Compound & Space group & Case & Functional & Median phonon mean free path for heat conduction [nm] & Median phonon group velocity (heat-carrying modes) [km s⁻¹] & Median heat-carrier lifetime [ps] \\
\hline
monoclinic Ag$_2$CaBa$_2$S$_4$ & C2/m, No. 12 & at 300 K & r2SCAN+rVV10 & 22 & 2.1 & 10 \\
rhombohedral AgSr$_3$SbO$_6$ & R$\bar{3}$c, No. 167 & at 600 K & r2SCAN meta-GGA & 4.4 & 2.3 & 1.6 \\
monoclinic ZnSiP & C2/m, No. 12 & at 300 K & r2SCAN meta-GGA & 32 & 3.4 & 8.1 \\
monoclinic Ga$_2$Mg$_2$SrN$_4$ & Cm, No. 8 & at 600 K & r2SCAN meta-GGA & 17 & 3.3 & 5.0 \\